compound	space group	case	theory	remark	result
monoclinic MnAg2MgO4	P2/m, monoclinic	neutral Mn-site vacancy (V_{Mn}), supercell of 32 atoms	GGA-PBEsol	-	total spin magnetic moment of the cell 4.999 Bohr magnetons; highest spin moment of any atom 2.571 Bohr magnetons
trigonal Sn4VS5Se5	P3m1, trigonal	neutral Li interstitial defect (Li_{i}), supercell of 45 atoms	HSEsol	doubtful: the cells may differ in a second way, such as a distortion that only some of them made, so their differences needn't come from the stated change	total spin magnetic moment of the cell 3.679 Bohr magnetons; highest spin moment of any atom 1.825 Bohr magnetons
tetragonal Au2CoSc3	P4/mmm, tetragonal	Zn incorporated on the Au sublattice (Zn_{Au}), Zn doping level: 12.5%	HSE	doubtful	total spin magnetic moment of the cell 2.352 Bohr magnetons
tetragonal ordered Ba0.5Sr0.5MgBi2	I4mm, tetragonal	Pb incorporated on the Bi sublattice (Pb_{Bi}) (site 2 of 3), 1 out of 20	LDA	doubtful	total spin magnetic moment of the cell 0.174 Bohr magnetons; highest spin moment of any atom 0.010 Bohr magnetons
monoclinic InNa3Sb2	P21/c, monoclinic	Sn incorporated on the Sb sublattice (Sn_{Sb}) (site 3 of 4), 1 out of 16	LDA	doubtful	total spin magnetic moment of the cell 0.225 Bohr magnetons; highest spin moment of any atom 0.037 Bohr magnetons
rhombohedral FeInB2O6	R-3, rhombohedral	Zn incorporated on the In sublattice (Zn_{In}), 1 out of 4	r²SCAN+rVV10	not the ground state	total spin magnetic moment of the cell 19 Bohr magnetons; highest spin moment of any atom 4.103 Bohr magnetons
cubic PtGa2In6O8	Fm-3m, cubic	Pb incorporated on the In sublattice (Pb_{In}), 1 out of 12	r²SCAN	doubtful: the moment doesn't fit the electron count, so bands are partly filled on this k-mesh	total spin magnetic moment of the cell 0.556 Bohr magnetons; highest spin moment of any atom 0.066 Bohr magnetons
La3NbO7	C2221	W substituting for Nb, 1 in 4	GGA-PBEsol	-	total spin magnetic moment of the cell 0.998 Bohr magnetons; highest spin moment of any atom 0.335 Bohr magnetons